DFT (r2SCAN) predicts that Al1 Fe5 Zr3 in P6₃/mcm (transition: Curie) has a ΔE (magnetically ordered → spin-disordered) of 263 meV per spin, a ratio of spin-disordered to spin-ordered local moment magnitude of 99 % and a change in pressure from ordered to disordered local moments of 0.0 GPa.